Formula	Space group	Case	Theory	Remark	Result
C54 titanium disilicide	Fddd	titanium-site vacancy adjacent to a substitutional aluminum impurity at the titanium site (VTi–AlTi), in the most stable geometry along its diffusion pathway	GGA-PBEsol	a rival form or path lies close; not checked against measurements	defect relaxation volume -2.0 Å3
single gas-phase pair of neutral He and Ir atoms	-	lowest-energy state found, with respect to the isolated atoms	scalar-relativistic LDA	not checked against measurements; lacks spin-orbit coupling, which matters here	pair interaction energy at an interatomic distance of 1.2 Å 4.080 eV; pair interaction energy at an interatomic distance of 1.3 Å 1.890 eV; pair interaction energy at an interatomic distance of 1.4 Å 0.758 eV; pair interaction energy at an interatomic distance of 1.5 Å 0.246 eV; pair interaction energy at an interatomic distance of 1.6 Å 0.086 eV; pair interaction energy at an interatomic distance of 1.8 Å 0.203 eV
bare Ru(0001)	-	surface Ru atom (bonded to H and 9 Ru, and to Si of the adsorbate; 0.1 Å above the adsorbate-free surface's top heavy atom; one of 2 alike) beside reacted SiH3 (split into SiH (on Ru) and 2 × H (on Ru)), coverage 0.99 per nm²	r2SCAN on r2SCAN+rVV10 geometries	other products may be lower	atoms-in-molecules (AIM) charge on Ru in the ground state -0.19 e; final-state Bader charge of Ru, including the core-hole charge -0.46 e
Hf(NH2)Br adsorbed on the Hf/N-terminated HfN(100) surface	-	-	rev-vdW-DF2	the program warned about an electronic state	internal N-H bond length of the adsorbate 1.03 angstrom